When Si dangling bond (Ge, O, Si back bonds) near the interface in HfO₂/SiO₂/Si₀.₇₅Ge₀.₂₅(001) strained to match Si (interface 1 (upper (001) face of Si₀.₇₅Ge₀.₂₅ under SiO₂), 0.6 Å into Si₀.₇₅Ge₀.₂₅) is calculated with TASK (remark: one site in one model; the same calculation in HSE06 failed its lab check on Si and SiC), the energy of the +1/0 transition level relative to the valence-band edge of Si₀.₇₅Ge₀.₂₅ is 0.04 eV.
We ran r2SCAN on the H interstitial at the SiO₂/Si₀.₇₅Ge₀.₂₅(001) interface (Si₀.₇₅Ge₀.₂₅ strained to Si) (on the a-SiO₂ side, 5.4 Å from interface 1, bonds: 1 O at charge +1, 1 Si at charge -1) (remark: one site in one model; a metastable level in HSE06; the same calculation in HSE06 missed its lab check) and found that its energy of the +1/0 transition level relative to the valence-band edge of Si₀.₇₅Ge₀.₂₅ is 0.49 eV.
We ran HISS on a Ge vacancy near the interface of pseudomorphic Si₀.₇₅Ge₀.₂₅ on Si(001) (0.7 Å from interface 1 on the Si₀.₇₅Ge₀.₂₅ side, site with 4 Si neighbors) (remark: one site in one model; a nearby site is lower; a lower state of another sort isn't counted; the same calculation in HSE06 missed its lab check) and found that its energy of the +1/0 transition level relative to the valence-band edge of Si₀.₇₅Ge₀.₂₅ is 0.05 eV.